Calculated properties

trigonal TiSiC2 (space group P3m1), P3m1 atomic arrangement with 25% mixed pairs by DFT-PBEsol => density 3.575 g/cc, average nearest-neighbor distance 1.934 angstrom, lattice parameter a 3.191 angstrom, c-axis length 21.07 angstrom